Computed values

NaO8Rb3W2 [P-3m1] | r2SCAN | cohesion energy calculated with SO coupling: 5.30 eV atom⁻¹
N3ScW [P21/m] | r2SCAN | cohesion energy calculated with SO coupling: 6.33 eV atom⁻¹
CaH6IrNa [F-43m] | r2SCAN | cohesion energy calculated with SO coupling: 3.26 eV atom⁻¹
K3Pt2O4 [Cmcm] | r2SCAN | cohesion energy calculated with SO coupling: 3.91 eV atom⁻¹
Hf2O5S2Y2 [I4/mmm] | r2SCAN | cohesion energy calculated with SO coupling: 7.05 eV atom⁻¹
O4ScTa [P21/c] | r2SCAN | cohesion energy calculated with SO coupling: 7.27 eV atom⁻¹
ordered Hf0.75Zr0.25S2 [R-3m] | r2SCAN+rVV10 | cohesion energy calculated with SO coupling: 5.91 eV atom⁻¹
O7TaY3 [P-1] | r2SCAN | cohesion energy calculated with SO coupling: 7.32 eV atom⁻¹